{"formula": "BaSr₂Zn", "sg": "P4mm, No. 99", "case": "neutral Ba_Sr (12-fold site), supercell size: 32 atoms", "xc": "r2SCAN+SOC", "D(E) averaged from about 0.4 eV below to about 0.4 eV above E_F [states/eV per atom]": 1.013}
{"formula": "Sn₂Ag₃AuIn₂Bi₂", "sg": "P3m1, No. 156", "xc": "PBEsol", "formation energy [eV atom⁻¹]": 0.1}